Calculated properties

At the r2SCAN+rVV10//rev-vdW-DF2 level, the formation of 2 H* from surface-bound H2 on the (211) facet of Rh with 2.2 Cp rings per nm² already adsorbed (1.78 nm² cell) (remark: not checked against measurements; the layer rearranges into a higher form than its reference, and a lower one may exist; it may split as it lands; the slab's lower magnetic state isn't used) shows a ΔE_rxn (species adsorbed separately) of -0.88 eV.

At the optB88-vdW//rev-vdW-DF2 level, the dissociation step *CHNC → *CH + *CN on the (111) facet of Pt (remark: not checked against measurements) shows a ΔE_rxn (species adsorbed separately) of -0.35 eV.

At the optB88-vdW//rev-vdW-DF2 level, the HBr* → Br* + H* step on Si-terminated Mo3Si(110) carrying a preadsorbed bromine density of 7.4 per nm² (1.35 nm² cell) (remark: not checked against measurements) shows a ΔE_rxn (species adsorbed separately) of 0.03 eV.

At the rev-vdW-DF2//r2SCAN+rVV10 level, the etch step *RuO + *F → RuOF(g) (the Ru is an adatom, and takes F from the terrace) on Ru(10-10) with its terrace covered by 1.1 F per nm² (0.92 nm² cell) (remark: not checked against measurements; its electronic state is in doubt; r2SCAN+rVV10's magnetism here may be an artefact; the product is barely a minimum) shows a reaction energy with the products still adsorbed of 0.45 eV.

At the PBE0-D3(BJ) on r2SCAN+rVV10 geometries level, the reaction Si-O + NH3 → Si-NH2 + H-O of one molecule with one Si-O bond in amorphous SiO2 (low density) (at one 1.63 Å bond picked for a low transition state and for a low product, with the attacked Si bonded to 4 O, and the leaving O to 2 Si at an angle of 160° to the bond) (remark: the same calculation in r2SCAN+rVV10 missed its lab check on reaction energies; the glass is a bond-switching model) shows a reaction energy relative to the gas-phase molecule and the pristine glass (negative = exothermic) of -0.17 eV.

At the rev-vdW-DF2//r2SCAN+rVV10 level, the reaction Ga(C2H5)3(g) → Ga(C2H5)2* + C2H5* (dissociative adsorption) at two atoms of one trimer (bare As and bare As) on clean (111)B surface of InAs with 2×2 reconstruction (1.92 nm² cell) (remark: not checked against measurements; other bonds change too) shows a reaction energy ΔE, separated reactants → product of -0.16 eV.

At the RPBE//rev-vdW-DF2 level, the reaction P(CH3)3* → P(CH3)2* + CH3* on Al/Cu-terminated θ-CuAl2(101) (remark: not checked against measurements) shows a ΔE_rxn (species adsorbed separately) of -0.01 eV.

According to optB88-vdW//rev-vdW-DF2, the elementary step Si2H6* → 2 SiH3* on a tetragonal MoSi2(112) slab with Si termination and 16.9 F/nm² preadsorbed (1.24 nm² cell) (remark: not checked against measurements; the surface itself rearranges; the layer rearranges into a higher form than its reference, and a lower one may exist; the layer has a lower arrangement that the search missed; may include a further rebuilding of the surface) has a ΔE_rxn (species adsorbed separately) of 0.86 eV.

At the rev-vdW-DF2 level, the reaction AlCpCl* → AlCl* + (Cp)* on Al-terminated Ni2Al3(10-11) (remark: this method puts whole depositions too far uphill) shows a ΔE_rxn (species adsorbed separately) of -0.65 eV.

At the r2SCAN+rVV10 level, the reaction H* + H* → H2(g) (recombinative desorption) at two top atoms that face each other across a trough (Ga-H and P-H) on otherwise adsorbate-free GaP(110) (1.25 nm² cell) (remark: not checked against measurements; a state may be no true minimum) shows a surface reaction energy before desorption of the gaseous product of 0.02 eV and an energy required to desorb the gaseous product of 0.09 eV.

At the RPBE//rev-vdW-DF2 level, the reaction Hf(CH3O)(MeCp)2N* → Hf(MeCp)2N* + CH3O* on Hf/N-terminated HfN(100) (remark: this method puts whole depositions too far uphill; an adsorbate's ring lies on the surface, and has nearly left its metal) shows a ΔE_rxn (species adsorbed separately) of 0.40 eV.

At the RPBE//r2SCAN+rVV10 level, the etch step H(g) → H (on the site's neighbour Si), with the surface's Si-Si parted (the first reaction of H• near the Ge-Si back bond of (*Ge)(*Si)(*SiH)GeH) on H-terminated Si0.5Ge0.5(100)-(2×1) with one H per dimer atom (near the site: one Si that starts bonded to Si at 2.34, Si at 2.36, Si at 2.39 and Ge at 2.40 Å, 1.22 nm² cell) (remark: not checked against measurements; one random arrangement of the alloy) shows a ΔE (separated reactants → product) of -0.86 eV.

According to r2SCAN+rVV10//rev-vdW-DF2, the dissociation of adsorbed CH3CCH into adsorbed CH2CCH and H on Si/Ti-terminated C54 TiSi2(131) (a < b < c setting) (remark: not checked against measurements) has a ΔE_rxn (species adsorbed separately) of 0.20 eV.

According to ωB97M-V//r2SCAN+rVV10, the reaction O-H* + Zr(NEtMe)4 → O-Zr(NEtMe)3* + HNEtMe (first ligand exchange) on non-crystalline Ta2O5 with 4.7 surface OH per nm² (1.27 nm² cell) (remark: not checked against measurements; one patch of a glass that a learned potential made) has a net reaction energy including product desorption, from separated reactants to separated products of -1.79 eV, an energy change from the separated reactants to the separated products, at the energetically preferred site found of -2.35 eV, a reaction energy from separated reactants to adsorbed products, before desorption of -2.96 eV and a ΔE_des of the gaseous product of 1.16 eV.

At the r2SCAN+rVV10//rev-vdW-DF2 level, the surface reaction CH3CH(CH3)NC(CH2)NCH(CH3)CH3_ads → CH3CH(CH3)NC(CH)NCH(CH3)CH3_ads + H_ads on CoSi2(110), Co/Si termination (remark: not checked against measurements) shows a ΔE_rxn (species adsorbed separately) of -0.27 eV.

At the optB88-vdW//rev-vdW-DF2 level, the reaction AlH(CH3)2* → AlH(CH3)* + CH3* on Al/Sc-terminated Al3Sc(111) precovered with 2.5 (MeCp) per nm² (2.03 nm² cell) (remark: this method puts whole depositions too far uphill; the surface itself rearranges; the layer rearranges into a higher form than its reference, and a lower one may exist; may include a further rebuilding of the surface) shows a ΔE_rxn (species adsorbed separately) of -0.15 eV.